Calculated properties

Formula, Space group, Case, Functional, Remark, Result
Mg₆SSeTe₄, P3m1, -, GGA-PBEsol, -, harmonic average of the effective mass of holes over crystal directions 0.551 m₀
ordered Mg₀.₅Cd₀.₅S, P3m1, (101̄0) plane strained biaxially by +1%, GGA-PBEsol, -, harmonic average of the effective mass of holes over crystal directions 0.506 m₀; energy relative to the unstrained structure 1.095 meV/atom; average of the two in-plane principal stresses (tension taken as positive) 0.778 GPa
Zn₂Pb₃CdO₆, Cmm2, -, rev-vdW-DF2, doubtful, harmonic average of the effective mass of holes over crystal directions 0.773 m₀
moganite (SiO₂), -, (010) plane strained biaxially by -0.8%, GGA-PBEsol, -, harmonic average of the effective mass of holes over crystal directions 2.988 m₀; energy relative to the unstrained structure 0.719 meV/atom; average of the two in-plane principal stresses (tension taken as positive) -0.623 GPa
Ag2Zn2AlGaSe6, P1, "-4.5% uniaxial strain along [010], other dimensions held", r²SCAN, -, "harmonic average of the effective mass of holes over crystal directions 0.827 m₀; energy relative to the unstrained structure 15.68 meV/atom; uniaxial stress (+ tensile, − compressive) -4.716 GPa"
C₁₀H₈ClNO₂S, P1̄, -, rVV10, doubtful, harmonic average of the effective mass of holes over crystal directions 5.212 m₀
NbRb₃SeTe₃, R3m, -, r²SCAN, -, harmonic average of the effective mass of holes over crystal directions 0.890 m₀; elastic constant C11 16.47 GPa; elastic constant C12 9.70 GPa; elastic constant C13 8.58 GPa; elastic constant C33 24.34 GPa
RhPbRbF₆, F4̄3m, -, r²SCAN, doubtful, harmonic average of the effective mass of holes over crystal directions 5.571 m₀
V₂HfBaO₈, P3̄m1, -, SCAN, doubtful, harmonic average of the effective mass of holes over crystal directions 2.154 m₀
C₇H₆N₄O, P1̄, -, r2SCAN+D3(BJ), doubtful, harmonic average of the effective mass of holes over crystal directions 4.864 m₀
ZnGaF5, Immm, "+3% uniaxial strain along [100], other dimensions held", PBEsol+D3(BJ), -, harmonic average of the effective mass of holes over crystal directions 3.140 m₀
InAlO3, R3c, -, AM05, -, harmonic average of the effective mass of holes over crystal directions 2.846 m₀